First-principles data

1. MnP-type NiSi with Cu substituted on Si sites at the (011) twin boundary, solute coverage of one atom per 0.66 nm²: RPBE (remark: not checked against measurements) E_seg at the most stable segregation site, relative to a substitutional site in bulk NiSi (negative if bound) 0.10 eV
2. Si substituting for Ni at the coincidence interface of Pnma NiSi(010) with two sheets of graphene, substituting for Ni 1.2 Å from the interface plane, one antisite atom per 1.13 nm², matched at 4:21 surface cells, rotated by 12.6°, graphene strained by 2.4% and 1%: r2SCAN+rVV10 (remark: not checked against measurements; an idealized interface, with no sites tried inside the graphene) impurity segregation energy with respect to a substitutional lattice site in bulk NiSi (negative if bound) -1.78 eV
3. Ni substituting for Si at the coincidence interface of Pnma NiSi(010) with Ta-terminated WC-type TaN(0001), 1 antisite/1.42 nm², 5:19 surface-cell match, twist angle 7.4°, strain in TaN of 3.5% and -3%: GGA-PBEsol (remark: not checked against measurements; an idealized interface, with no sites tried inside the TaN) E_seg at the most stable segregation site, relative to a substitutional site in bulk NiSi (negative if bound) -1.77 eV